DFT results

Sr2OTe (space group P4/nmm); DFT (PBEsol); hole mass (harmonic mean over directions) 0.604 m_e; shear modulus (Hill average) 18.29 GPa; Young's modulus (Hill average) 48.63 GPa; elastic constant C11 72.45 GPa; elastic constant C12 65.34 GPa
WSBr4 (space group P-1, no. 2), keeping the WSCl4 lattice; HSE06+D3(BJ); onset of strong absorption (10 per μm) 2.140 eV; reflectance at 589 nm 33.50 %; refractive index at 589 nm 3.714; extinction coefficient at 589 nm 0.341; refractive index at 193 nm 1.731; extinction coefficient at 193 nm 1.001
PdAuAg2Sn6 (space group P2, no. 3), uniaxial [100] strain of +1.6%; DFT (r2SCAN); lattice constant a 6.057 Å; lattice constant b 6.450 Å; lattice constant c 6.675 Å; density 8.694 g/cm³; mean distance to the nearest neighbour 2.775 Å; shortest distance from Sn to its first shell of neighbours 2.725 Å
AuCl3 (space group P21/c, no. 14); rev-vdW-DF2; computed band gap 1.02 eV
IrCu5 (space group R32); hybrid DFT (HSE06); volume 12.4 Å³/atom
ScMnH5 (space group C2/c, no. 15); hybrid DFT (HSE06) (remark: doubtful); energy of formation 0.00 eV/atom
Zr2Ru3CoSi2Ge (space group Amm2, no. 38); WC (remark: doubtful: it includes the strain energy of another functional's geometry); energy of formation -0.64 eV/atom
Hf4BC3 (space group Pm-3m, no. 221); hybrid DFT (HSE06); computed band gap 0.00 eV
Ca2La2Pd2CuAg (space group Cm, no. 8); hybrid DFT (HSE06); density of states within about 0.2 eV of the Fermi level 0.564 states/eV per atom
Cs3Ag2I (space group P4/mmm, no. 123); DFT (r2SCAN); mean electron mass 0.36 m_e
CaAgBi (space group P63mc), at 2 GPa; r²SCANh; computed smallest direct gap 0.459 eV
Co4CuSe8 (space group F-43m); SCAN (remark: doubtful: it includes the strain energy of another functional's geometry); energy of formation -0.35 eV/atom
Sr4RhAg3 (space group R-3m, no. 166); PET-OMat-S (machine-learned potential); bulk modulus 34 GPa
BaGa2B2O7 (space group R32, no. 155); hybrid DFT (HSE06); computed band gap 5.74 eV
TiZrPtS6 (space group P3m1, no. 156), P = 1 GPa; r²SCAN+D3(BJ); lattice constant a 3.532 Å; lattice constant c 16.37 Å; density 4.943 g/cm³; mean distance to the nearest neighbour 2.452 Å; shortest distance from Ti to its first shell of neighbours 2.444 Å; longest distance from Ti to its first shell of neighbours 2.446 Å
zinc blende InP, under +6.75% shear between [001] and [110]; Vashishta (force field); energy relative to the unstrained cell 13.19 meV/atom; shear stress 2.454 GPa
Hf3Sn (space group Pm-3m, no. 221); DFT (r2SCAN); bulk modulus 118 GPa
alpha-SrSiO3, biaxially strained by -1% in the (010) plane; DFT (PBEsol); mean electron mass 0.46 m_e
C4H2N10O7 (space group Pc); DFT (LDA); hole mass (harmonic mean over directions) 3.030 m_e
Mo2TiS2Se4 (space group P-3m1, no. 164); r²SCAN+rVV10; computed band gap 0.00 eV
Cu6Sn (space group R-3m, no. 166), biaxially strained by +0.75% in the (10-10) plane; GFN1-xTB (tight binding); volume 14.1 Å³/atom
La6LuGaO (space group F-43m, no. 216); hybrid DFT (HSE06); computed band gap 0.00 eV
Cs2TlCrF6 (space group Fm-3m, no. 225); MACE-MPA-0 (machine-learned potential); longitudinal speed of sound in a polycrystal 3.042 km/s; transverse speed of sound in a polycrystal 1.634 km/s; elastic Debye temperature 196.5 K
MgMoMn2B4 (space group Pmmm, no. 47); DFT (r2SCAN); elastic Debye temperature 766.7 K